First-principles data

With HSE06 hybrid DFT, we obtain for a (010)-oriented orthorhombic CsNC surface (Amm2) (14.4 Å thick) an ionisation energy of 6.8 eV. With PBEsol+D3, we obtain for a two-dimensional structure of rhombohedral GaInS₂ (R3m) (thickness of 2 layers) (remark: doubtful) an ionisation energy of 6.4 eV. Calculations on a two-dimensional structure of orthorhombic MoWSSe₃ (Pmn2₁) (thickness of 2 layers) with r2SCAN+D3(BJ) (remark: doubtful) yield an ionisation energy of 5.0 eV. With DFT-LDA, we obtain for a two-dimensional structure of hexagonal BiTeCl (bismuth tellurochloride) (P6₃mc) (thickness of 3 layers) (remark: doubtful) an ionisation energy of 7.0 eV.